{"formula": "Mg3Ag4In2Ga2", "sg": "P-3m1", "xc": "r2SCAN", "R(450 nm) [%]": 71, "R(550 nm) [%]": 70, "R(633 nm) [%]": 67, "R(650 nm) [%]": 69}
{"formula": "TaWMo", "sg": "P3m1", "xc": "r2SCAN", "R(450 nm) [%]": 56, "R(550 nm) [%]": 56, "R(633 nm) [%]": 59, "R(650 nm) [%]": 59}